Calculated properties

BiCoWTa (Cmcm) | r²SCAN | maximum local magnetic moment: 1.32 Bohr magnetons | μ_0M_s: 0.00 T | absolute value of the spin polarization at E_F: 0.00 % | FM stabilisation energy against the most favourable competing order: -13.8 meV per magnetic atom